bismuth scandate [R3c, #161] by DFT (PBE) => calculated electronic band gap 3.11 eV
intermetallic NbPtAl2 [I-4m2, #119] by r2SCAN meta-GGA => calculated electronic band gap 0.00 eV
Li2ZrWO6 [R3] by HSEsol => calculated electronic band gap 4.44 eV
intermetallic BiAuNiSn [P3m1, #156] by DFT (PBE) => calculated electronic band gap 0.00 eV
LuSi2TaO8 [I-4m2, #119] by DFT (PBE) => calculated electronic band gap 3.58 eV
Ga2SeS, sheet, +2% biaxial strain in its plane by HSE06@PBE => calculated electronic band gap 2.39 eV
In3AlN4 (indium aluminum nitride) [Cmmm, #65] by DFT-LDA => calculated electronic band gap 0.50 eV
zinc-blende hafnium monocarbide by PBE0@PBE (remark: doubtful: the step to a band edge, which was taken from another method's bands, may not hold here) => calculated electronic band gap 1.55 eV